DFT results

formula  symmetry  case  method  result
Sc2Ga4AlInO12  C2  -  DFT-r2SCAN  mass per unit volume 5.092 g/cc; mean NN distance 1.882 Å; a-axis length 9.659 Å; unit cell dimension b 9.053 Å; unit-cell parameter c 5.308 Å; conventional unit cell angle β 99.17 degrees
monoclinic Ga$_{4}$N$_{3}$As  Pm  Sb-on-As substitution (Sb$_{\mathrm{As}}$), 1-in-4 replacement  DFT-HSE06  theoretical widest DOS gap near the Fermi level E$_{F}$ 0.434 eV; theoretical HOMO-LUMO gap 0.000 eV
cubic Ti$_{6}$PdAu  Pm$\bar{3}$  Zn-on-Pd substitution (Zn$_{\mathrm{Pd}}$), 1-in-4 replacement  DFT-PBEsol  substitutional energy 0.82 eV
monoclinic CuAgHfP$_{2}$  Cm  -  DFT (LDA)  D(E) averaged from about 0.4 eV below to about 0.4 eV above E$_{F}$ 0.153 states/eV per atom